Calculated properties

r²SCAN with spin–orbit coupling run on Ca3AsP2 (space group P-62m) finished: spin splitting of the valence band = 0.00 meV, SOC-induced conduction-band spin splitting = 0.00 meV